r²SCAN predicts that MgHfNiPt (F4̄3m) has an electronic density of states N(E_F) with SO coupling of 0.45 per eV per atom and a cohesive energy per atom with spin-orbit coupling (SOC) of 5.07 eV atom⁻¹.
r²SCAN predicts that MoRu₃Ga₂ (P4/mmm) has a theoretical E_g of 0.0 eV.